Computed values

AlInN2 in P3m1 / PBEsol+D3(BJ) (remark: doubtful: it includes the strain energy of another functional's geometry) / enthalpy of mixing ΔH_mix from the P63mc end members AlN and InN 107.6 meV atom⁻¹
Al5InN6 in P31m / PBE (remark: doubtful: it includes the strain energy of another functional's geometry) / enthalpy of mixing ΔH_mix from the P63mc end members AlN and InN 23.39 meV atom⁻¹
Al3InN4 in P3m1 / RPBE (remark: doubtful: it includes the strain energy of another functional's geometry) / enthalpy of mixing ΔH_mix from the P63mc end members AlN and InN 102.4 meV atom⁻¹